Simulation summary

Crystal; Symmetry; Theory; Absorption cross section per particle volume (C_abs/V) for a small sphere immersed in water, 400 to 700 nm [μm²/μm³]; Absorption cross section per particle volume (C_abs/V) for a small sphere immersed in water, 700 to 1350 nm [μm²/μm³]
GaPtScSi; C2/m; r²SCAN; 12; 4.0
Sc2Mg8Ag; P4/mmm; r²SCAN; 18; 5.1
Mg9AgIn2; P4/mmm; r²SCAN; 7.7; 1.6
Ir2La4Te; R-3m; r2SCAN+rVV10; 14; 6.5
Ca2MgAu7; P-4m2; r²SCAN; 29; 6.2
ZrTa2C3; Immm; r²SCAN; 23; 6.9
Pb3Sr; Pm-3m; r²SCAN; 10; 1.7
Al4Au4Mg5; I4/m; r²SCAN; 11; 2.3
Rh2Cm2O7; Fd-3m; r²SCAN; 4.9; 12
Ag3CaSr; Cmcm; r²SCAN; 37; 6.6
DyIr2B2; Fddd; r²SCAN; 12; 11
Ga2Cu2CaBa; P-3m1; r²SCAN; 37; 4.6
CuYbSi; P6_3/mmc; r²SCAN; 40; 3.7
NiTa4B; P4/mcc; r²SCAN; 13; 3.8
Pt5Nb4Mg; P4/mmm; r²SCAN; 14; 3.5
Cu4EuP3; P4/mmm; r²SCAN; 10; 11
Zn5Ag3; Cmmm; r²SCAN; 13; 3.2
Y3Pd4Sn4; Immm; r²SCAN; 20; 6.3
Cu5Au5Zn2; C2/m; r²SCAN; 29; 1.4
ZnPtGe; F-43m; r²SCAN; 32; 2.0
BiSnPd6; P4/mmm; r²SCAN; 12; 3.1
GaCuMg14; P-6m2; r²SCAN; 5.3; 1.4
dinickel germanide; P6_3/mmc; r²SCAN; 20; 6.6
In4Zr5Hf; P4/mmm; r²SCAN; 14; 6.1
Ga4Zn5Ag2; C2/m; r²SCAN; 6.2; 1.7
IrNi2Ta; Cmcm; r²SCAN; 8.2; 2.4
IrV3Ta2; P6_3/mmc; r²SCAN; 10; 3.5
AuPd8Te2; C2/m; r²SCAN; 17; 4.4
PdIr2Mg2Sc5; P4/mbm; r²SCAN; 20; 5.4
TaMnTe4; P-3m1; r2SCAN+rVV10; 19; 8.0
V2W3Mo2; C2/m; r²SCAN; 10; 4.0
Mn2Zn; I4/mmm; r²SCAN; 19; 5.4